Calculated properties

compound  case  functional  remark  result
F_i defect in amorphous In-Ga-Zn oxide, cation ratio In:Ga:Zn = 3:2:1  fluoride site at q = -1, bond lengths F–Ga 1.93 Å, F–In 2.29 and 2.58 Å, Fermi level at the CBM, relative to ½F2  HISS  a learned potential made the glass; not checked against measurements; one site in one model  ΔEf (charge -1) -3.54 eV
Ru(0001) (bare) against a-Si3N4 terminated by NH2 at 4.3 per nm² and NH at 4.3 per nm²  initial uptake of bis(ethylcyclopentadienyl)ruthenium after the inhibitor acetylacetone (enol) (100 Pa; a layer with a one-molecule gap in each cell wherever it stays), precursor partial pressure 10 Pa  transition-state theory on r2SCAN+rVV10 (no better than guessing on published processes)  this method missed its lab check on sticking probabilities; first steps on ideal surfaces, not a film's selectivity; one patch of a glass that a learned potential made; the slab has a lower form; this approach missed its lab check on selectivity; uptake on Ru(0001) may be too high; uptake on Si3N4 is rough  base-10 logarithm of the uptake rate on Ru(0001) relative to Si3N4 at 150 °C 24.2; base-10 logarithm of the uptake rate on Ru(0001) relative to Si3N4 at 250 °C 20.5; base-10 logarithm of the uptake rate on Ru(0001) relative to Si3N4 at 350 °C 17.7
polycrystalline hcp Ru interconnect line with no liner  trench depth = 2 × width, 295 K, diffuse wall scattering, grains as long as the line is wide  r2SCAN + a Boltzmann-Landauer line model  not checked against measurements; some of the line model's inputs missed their lab checks; the functionals differ widely on the bulk resistivity; the grain boundaries' resistance may not be converged  line resistance per unit length at 8 nm trench width 1560 Ω/μm; line resistance per unit length at 10 nm trench width 863 Ω/μm; line resistance per unit length at 15 nm trench width 303 Ω/μm; line resistance per unit length at 20 nm trench width 148 Ω/μm; line resistance per unit length at 50 nm trench width 17.1 Ω/μm
the reaction CH2CNCH2* → CH2N* + CH2C* on Al/Rh-terminated RhAl(110)  -  rev-vdW-DF2  not checked against measurements  ΔE_rxn (species adsorbed separately) 0.02 eV
AlN(0001) with every outermost Al atom capped, 75% by NH2 and 25% by NH3  MoO2Br2 adsorbed, 1.00 nm² supercell, gas pressure 10 Pa  transition-state theory on r2SCAN+rVV10  not checked against measurements; includes a surface proton's move; the polar slab has an unscreened field  base-10 logarithm of the equilibrium fractional coverage of the intact adsorbate at 250 °C, without reactions -8.3
Ga-Zn-O in the amorphous phase (Ga:Zn at. ratio 1:2)  O atom (bonded to 1 Ga and 2 Zn at 1.84 to 1.99 Å), pristine structure from quench run 1  HSE06 on r2SCAN geometries  such values missed their lab check; a learned potential made the glass  electric quadrupole coupling constant C_Q of the O-17 nucleus 3.74 MHz
atomic O adsorbed on bare amorphous InGaZnO4  coverage 0.86 per nm²  r2SCAN+rVV10  one small patch, and a learned potential made the glass; a bond of the surface opens  shortest adsorbate–surface O–Zn distance 2.13 Å; shortest adsorbate–surface O–In distance 2.05 Å; shortest bond length between adsorbate O and surface O 1.49 Å
α-cristobalite SiO2(101) with 4.9 single silanols per nm²  N atom (in C8H22HfN3; bonded to 2 H and Hf; accepting an H bond from O) of the adsorbed product of the step O-Hf(NEt2)3* + NH3 → O-Hf(NH2)(NEt2)2* + HNEt2 (earlier: Hf(NEt2)4 binds at O-H and loses NEt2 as HNEt2), coverage 0.61 per nm²  PBEsol ΔSCF on r2SCAN+rVV10 geometries  not checked against measurements; the product may have lower forms  ΔBE(N 1s) vs. gas-phase NH3 (reference N bonded to 3 H) -2.10 eV